formula & case & method & remark & effective thin-film piezoelectric coefficient d$_{33}$,f (substrate-clamped, along the surface normal) [pm/V] \\
\hline
polar orthorhombic (Pca21) Hf0.5Zr0.5O2 with Ca on 3.12% of the cation sites and compensating vacancies on 1.56% of the O sites & (001) film at -3% biaxial strain, one quasi-random Zr16Hf15CaO63 cell, single domain, axis 1 the long one and 3 along the polarization as counted from fluorite & GGA-PBEsol & not checked against measurements; functionals disagree widely & -0.93 \\